Simulation summary

Compound  Symmetry  Method  Result
ytterbium palladium phosphide YbPdP  I4_1md, No. 109  DFT-r2SCAN  net magnetic moment 0.00 μB/atom
Cs8In2O7  P21/c  r²SCAN+rVV10  volume 25.7 Å³/atom
PbIF  P4/nmm  r²SCAN+rVV10  mean electron effective mass 0.38 m_e
intermetallic Pd2In  Pnma, No. 62  DFT-r2SCAN  volume 16.5 Å³/atom